{"formula": "NiAgF4", "sg": "Cmmm", "xc": "PBEsol", "K0 [GPa]": 88}
{"formula": "Sr2Ti3O8", "sg": "C2/m", "xc": "PBEsol", "formation energy [eV per atom]": -3.22}
{"formula": "Al4S4BrClI2", "sg": "No. 1", "xc": "HSE06+D3", "theoretical density [g/cm3]": 2.816, "mean nearest-neighbor separation [Å]": 2.283, "lattice parameter a [Å]": 7.496, "b [Å]": 7.484, "c-axis lattice parameter [Å]": 7.917, "avg. NN distance at the S site (3 neighbors) [Å]": 2.305}
{"formula": "La2CuAu3Pb4", "sg": "P-4m2", "xc": "r²SCAN", "theoretical density [g/cm3]": 11.33, "mean nearest-neighbor separation [Å]": 2.913, "lattice parameter a [Å]": 4.703, "c-axis lattice parameter [Å]": 11.66, "avg. 1NN shell distance (Pb site) [Å]": 2.813}
{"formula": "Zr3ReAl3Si2", "sg": "No. 189", "xc": "HSE06", "calculated band gap [eV]": 0.00}
{"formula": "Sc3AsS", "sg": "No. 11", "xc": "HSE06", "formation energy [eV per atom]": -1.47}
{"formula": "Cs2Eu2AsSb", "sg": "No. 99", "xc": "r²SCAN", "remark": "without LO-TO splitting", "maximum zone-center phonon frequency (no LO-TO splitting) [1/cm]": 128}
{"formula": "WPtS2Se2", "sg": "No. 8", "xc": "rev-vdW-DF2", "electronic DOS in a window of about ±0.2 eV centered on the Fermi energy [states/eV per atom]": 0.558}
{"formula": "Fe6Al2O", "sg": "Fm-3m", "xc": "PBEsol+SOC", "magnetic moment [Bohr magnetons per atom]": 0.86}
{"formula": "TaNi6Si", "sg": "P4/mmm", "xc": "vdW-DF-cx", "calculated band gap [eV]": 0.00}
{"formula": "terbium oxide telluride", "sg": "No. 139", "xc": "PBEsol", "magnetic moment [Bohr magnetons per atom]": 2.40}
{"formula": "K2TaNbO6", "sg": "P4/mmm", "observed": "KTa0.5Nb0.5O3 (alloy): band gap 3.6 eV", "xc": "HSE06", "calculated band gap [eV]": 2.87}